Computed values

- ordered K0.25Rb0.75LiTe (#38): r2SCAN meta-GGA energy relative to the I4mm order -0.022 meV/atom
- Co2Cr2VNb3 (#25): HSE12s (remark: doubtful: it includes the strain energy of another functional's geometry) energy relative to the I4mm order -29.23 meV/atom
- GaAlPd5Ca (#65): OFR2 (remark: doubtful: it includes the strain energy of another functional's geometry) energy relative to the I4mm order -0.187 meV/atom
- CsRbMgI4 (Cmmm): r2SCAN+rVV10 (remark: doubtful: it includes the strain energy of another functional's geometry) energy relative to the I4mm order -0.166 meV/atom
- PdMoWV (#99), P4mm configuration, 43% heteroatomic pairs: HSE06 hybrid DFT (remark: doubtful: it includes the strain energy of another functional's geometry) energy relative to the I4mm order -41.88 meV/atom
- Rb2I3BrF2 (#63), Amm2 configuration, 50% heteroatomic pairs: SOGGA (remark: doubtful: it includes the strain energy of another functional's geometry) energy relative to the I4mm order -3.410 meV/atom
- PbCoGdSi2 (#40): r2SCAN meta-GGA (remark: doubtful: it includes the strain energy of another functional's geometry) energy relative to the I4mm order -40.14 meV/atom
- Pt2CoPdNi4Si4 (Amm2): HSE06 hybrid DFT (remark: doubtful: it includes the strain energy of another functional's geometry) energy relative to the I4mm order -8.225 meV/atom